Calculated properties

a-SiO2 (4.1 OH/nm²), reaction O-H* + AlMe2(OiPr) → O-AlMe2* + iPrOH (AlMe2(OiPr) = isopropoxodimethylaluminium) at a full inhibitor layer of acetic acid (bound by AcOH + OH* → C2H3O2* + H2O; 3.4 per nm²), less one molecule per cell,, 1.45 nm² periodic slab, gas held at 10 Pa
functional: transition-state theory on optB88-vdW//r²SCAN+rVV10
remark: not checked against measurements; one patch of a glass that a learned potential made; the slab has a lower form; with estimated vibrations
log10 of the net rate per site in s⁻¹, ignoring competing reactions (150 °C): 4.4
log10 of the net rate per site in s⁻¹, ignoring competing reactions (250 °C): 4.3
log10 of the net rate per site in s⁻¹, ignoring competing reactions (350 °C): 4.3

a-HfO2 (6.7 OH/nm²), reaction O-H* + HfI4 → O-HfI3* + HI at a full inhibitor layer of butylphosphonic acid (bound by BuPO3H2 + OH* → PC4H10O3* + H2O; 3.3 per nm²), 1.19 nm² periodic slab, gas held at 10 Pa
functional: transition-state theory on r²SCAN+rVV10
remark: not checked against measurements; from a constrained structure, not a true saddle; one patch of a glass that a learned potential made; the true top may be higher; with estimated vibrations
log10 of the net rate per site in s⁻¹, ignoring competing reactions (150 °C): -8.8
log10 of the net rate per site in s⁻¹, ignoring competing reactions (250 °C): -7.5
log10 of the net rate per site in s⁻¹, ignoring competing reactions (350 °C): -6.6

a-TiO2 (4.1 OH/nm²), reaction SiMe3(NMe2) → SiC5H15N(H)* (in which the surface's O-H bond parts, with what it took from the surface in brackets; SiMe3(NMe2) = (dimethylamino)trimethylsilane), 1.46 nm² periodic slab, gas held at 10 Pa
functional: transition-state theory on optB88-vdW//r²SCAN+rVV10
remark: r2SCAN+rVV10 missed its lab check on sticking probabilities; no saddle was found; one patch of a glass that a learned potential made; the product can fall back, so it assumes a further step that takes 1 s
log10 of the net rate per site in s⁻¹, ignoring competing reactions (150 °C): 4.2
log10 of the net rate per site in s⁻¹, ignoring competing reactions (250 °C): 1.1
log10 of the net rate per site in s⁻¹, ignoring competing reactions (350 °C): -1.5
log10 of the net rate per site in s⁻¹, ignoring competing reactions (450 °C): -3.3

clean TiN(100) surface, reaction [C5H7O2]* + HfCl4 → Cl* + [C5H7O2]HfCl3* at a full inhibitor layer of acetylacetone (enol) (bound by Hacac → C5H7O2* + ½ H2; 3.4 per nm²), 1.78 nm² periodic slab, gas held at 10 Pa
functional: transition-state theory on r²SCAN+rVV10
remark: not checked against measurements; an unconfirmed saddle; other bonds change too; the product can fall back, so it assumes a further step that takes 1 s; with estimated vibrations
log10 of the net rate per site in s⁻¹, ignoring competing reactions (150 °C): -14.9
log10 of the net rate per site in s⁻¹, ignoring competing reactions (250 °C): -14.6
log10 of the net rate per site in s⁻¹, ignoring competing reactions (350 °C): -14.3

a-MoO3 surface (4.1 OH nm⁻²) representing the native oxide of molybdenum, reaction [C2H5O]* + Hf(NMe2)4 → NMe2* + [C2H5O]Hf(NMe2)3 (Hf(NMe2)4 = tetrakis(dimethylamido)hafnium) at a full inhibitor layer of ethanol (bound by EtOH + OH* → C2H5O* + H2O; 3.4 per nm²), less one molecule per cell,, 1.46 nm² periodic slab, gas held at 10 Pa
functional: transition-state theory on r²SCAN+rVV10
remark: not checked against measurements; a higher saddle may lie on the way; a structure isn't fully relaxed; from a constrained structure, not a true saddle; one patch of a glass that a learned potential made; with estimated vibrations
log10 of the net rate per site in s⁻¹, ignoring competing reactions (150 °C): 3.4
log10 of the net rate per site in s⁻¹, ignoring competing reactions (250 °C): 4.1
log10 of the net rate per site in s⁻¹, ignoring competing reactions (350 °C): 4.0

bare Cu(111) surface, reaction HfCp(NMe2)3 → C11H22HfN3* + H* (by C-H scission; HfCp(NMe2)3 = (cyclopentadienyl)tris(dimethylamido)hafnium) at a full inhibitor layer of 1,3-dimethylimidazol-2-ylidene (bound by IMe → C5H7N2* + ½ H2; 3.4 per nm²), 1.48 nm² periodic slab, gas held at 10 Pa
functional: transition-state theory on rev-vdW-DF2//r²SCAN+rVV10
remark: not checked against measurements; a product has no bond to the surface, and might desorb; assumes that the H is carried off; the inhibitors move aside, over an unknown barrier; with estimated vibrations
log10 of the net rate per site in s⁻¹, ignoring competing reactions (150 °C): -16.9
log10 of the net rate per site in s⁻¹, ignoring competing reactions (250 °C): -14.2
log10 of the net rate per site in s⁻¹, ignoring competing reactions (350 °C): -12.3

bare Ru(0001) surface, reaction [C6H5N]H* + HfCp(NMe2)3 → [C6H5N]Hf(C5H5)(NMe2)2* + HNMe2 (HfCp(NMe2)3 = (cyclopentadienyl)tris(dimethylamido)hafnium) at a full inhibitor layer of aniline (bound by aniline → C6H6N* + ½ H2; 1.9 per nm²), 1.57 nm² periodic slab, gas held at 10 Pa
functional: transition-state theory on r²SCAN+rVV10
remark: not checked against measurements; with estimated vibrations
log10 of the net rate per site in s⁻¹, ignoring competing reactions (150 °C): -1.0
log10 of the net rate per site in s⁻¹, ignoring competing reactions (250 °C): -2.1
log10 of the net rate per site in s⁻¹, ignoring competing reactions (350 °C): -2.9

a-Si3N4 slab terminated by NH2 (4.3 nm⁻²) and NH (4.3 nm⁻²), reaction N-H* + SiH3(nBu) → N-SiH2(nBu)* + H2 (SiH3(nBu) = butylsilane), 1.16 nm² periodic slab, gas held at 10 Pa
functional: transition-state theory on r²SCAN+rVV10
remark: this method missed its lab check on sticking probabilities; its edge-sharing tetrahedra may be unusually reactive; one patch of a glass that a learned potential made; the slab has a lower form
log10 of the net rate per site in s⁻¹, ignoring competing reactions (150 °C): -11.4
log10 of the net rate per site in s⁻¹, ignoring competing reactions (250 °C): -9.5
log10 of the net rate per site in s⁻¹, ignoring competing reactions (350 °C): -8.2
log10 of the net rate per site in s⁻¹, ignoring competing reactions (450 °C): -7.3

a-Al2O3 (7.2 OH/nm²), reaction [CH3O3S]* + Mo(CO)6 → [CH3O3S]Mo(CO)5* + CO at a full inhibitor layer of methanesulfonic acid (bound by MeSO3H + OH* → CH3SO3* + H2O; 3.6 per nm²), 1.11 nm² periodic slab, gas held at 10 Pa
functional: transition-state theory on HSE06-D3(BJ)//r²SCAN+rVV10
remark: not checked against measurements; one patch of a glass that a learned potential made; the slab has a lower form; with estimated vibrations
log10 of the net rate per site in s⁻¹, ignoring competing reactions (150 °C): -10.4
log10 of the net rate per site in s⁻¹, ignoring competing reactions (250 °C): -8.2
log10 of the net rate per site in s⁻¹, ignoring competing reactions (350 °C): -6.7

bare W(110) surface, reaction HfCp(NMe2)3 → Hf(C5H5)(NMe2)2* + NMe2* (HfCp(NMe2)3 = (cyclopentadienyl)tris(dimethylamido)hafnium) at a full inhibitor layer of pyrrole (bound by pyrrole → C4H4N* + ½ H2; 4.7 per nm²), less one molecule per cell,, 1.48 nm² periodic slab, gas held at 10 Pa
functional: transition-state theory on r²SCAN+rVV10
remark: not checked against measurements; from a constrained structure, not a true saddle; the final products' energy is unknown; the inhibitors move aside, over an unknown barrier; with estimated vibrations
log10 of the net rate per site in s⁻¹, ignoring competing reactions (150 °C): -26.5
log10 of the net rate per site in s⁻¹, ignoring competing reactions (250 °C): -22.8
log10 of the net rate per site in s⁻¹, ignoring competing reactions (350 °C): -20.3

bare Mo(110), reaction MoCl5 → MoCl4* + Cl* at a full inhibitor layer of acetone (bound by acetone → C3H5O* + ½ H2; 4.6 per nm²), 1.54 nm² cell, gas at 10 Pa
functional: transition-state theory on rev-vdW-DF2//r²SCAN+rVV10
remark: not checked against measurements; each molecule is taken to wait as the bound ion; from a constrained structure, not a true saddle; the adsorbed precursor is ionized, so this holds only at about one per cell; the inhibitors move aside, over an unknown barrier; the product can fall back, so it assumes a further step that takes 1 s; with estimated vibrations
log10 of the net rate per site in s⁻¹, ignoring competing reactions (250 °C): -2.4
log10 of the net rate per site in s⁻¹, ignoring competing reactions (400 °C): -4.9
log10 of the net rate per site in s⁻¹, ignoring competing reactions (550 °C): -6.5

hydroxylated monoclinic ZrO2(-111) facet bearing 4.5 bridging OH groups per square nanometer, reaction O-[C3H9Si]* + MoO2Cl2 → O-MoO2Cl* + [C3H9Si]Cl at a full inhibitor layer of (dimethylamino)trimethylsilane (bound by SiMe3(NMe2) + H* → SiC3H9* + C2H7N; 3.0 per nm²), 1.33 nm² periodic slab, gas held at 10 Pa
functional: transition-state theory on optB88-vdW//r²SCAN+rVV10
remark: not checked against measurements; from a constrained structure, not a true saddle; the top may be a constrained point on the way into the layer; with estimated vibrations
log10 of the net rate per site in s⁻¹, ignoring competing reactions (250 °C): -8.7
log10 of the net rate per site in s⁻¹, ignoring competing reactions (400 °C): -7.1
log10 of the net rate per site in s⁻¹, ignoring competing reactions (550 °C): -6.0

bare Co(0001) surface, reaction Ta(NMe2)5 → C10H29N5Ta* + H* (by C-H scission; Ta(NMe2)5 = pentakis(dimethylamido)tantalum), 0.84 nm² periodic slab, gas held at 10 Pa
functional: transition-state theory on r²SCAN+rVV10
remark: this method missed its lab check on sticking probabilities; assumes that the H is carried off; crowded by its periodic images
log10 of the net rate per site in s⁻¹, ignoring competing reactions (150 °C): 4.1
log10 of the net rate per site in s⁻¹, ignoring competing reactions (250 °C): 4.1
log10 of the net rate per site in s⁻¹, ignoring competing reactions (350 °C): 4.0
log10 of the net rate per site in s⁻¹, ignoring competing reactions (450 °C): 4.0

a-Ta2O5 (4.7 OH/nm²), reaction O-[C4H12NSi]* + MoO2Cl2 → O-MoO2Cl* + [C4H12NSi]Cl at a full inhibitor layer of bis(dimethylamino)dimethylsilane (bound by SiMe2(NMe2)2 + H* → SiC4H12N* + C2H7N; 3.1 per nm²), less one molecule per cell,, 1.27 nm² periodic slab, gas held at 10 Pa
functional: transition-state theory on r²SCAN+rVV10
remark: not checked against measurements; one patch of a glass that a learned potential made; the slab has a lower form; with estimated vibrations
log10 of the net rate per site in s⁻¹, ignoring competing reactions (250 °C): -10.0
log10 of the net rate per site in s⁻¹, ignoring competing reactions (400 °C): -8.0
log10 of the net rate per site in s⁻¹, ignoring competing reactions (550 °C): -6.6